Calculated properties

amorphous Si₂N₂O terminated with 1.7 NH₂, 3.4 OH and 3.4 NH per nm², O atom (bonded to N of the surface) of reacted O2 (split into O (on N) and O (on Si)), surface coverage 0.85 nm⁻² | HSE06 ΔSCF on r²SCAN+rVV10 geometries (remark: not checked against measurements; one small patch, and a learned potential made the glass; the surface is metastable, as it has a lower form; other products may be lower; less sure, as electrons probably drifted into a level that the hole pulls down) | ΔEB(O 1s) relative to O bound to 2 H in H₂O(g): -1.59 eV
amorphous In-Ga-Zn oxide (In:Ga:Zn = 2:3:1), O atom (neighbours Ga at 1.87 Å (which has 4 O), Ga at 1.88 Å (4 O), Ga at 1.92 Å (4 O); 2.9 Å from the defect) at an O vacancy (charge 0; the missing O was bonded to 1 In and 2 Ga; nearest metals Ga at 1.6 Å, In at 1.7 Å, Ga at 2.8 Å, Ga at 3.2 Å and Ga at 3.6 Å), 1 eV broadening, energy scale calibrated to ZnO's measured peak | r²SCAN with half a core hole (remark: such values missed their lab check; a learned potential made the glass; includes a lasting rearrangement of the glass) | oxygen K-edge XAS onset (0.25 Mb cross-section threshold): 533.30 eV | O K-edge XAS centroid (528–548 eV): 538.98 eV | photon energy of the 1st of 2 absorption maxima at the oxygen K edge: 535.9 eV | O K-edge absorption peak energy (2nd of 2 peaks): 537.8 eV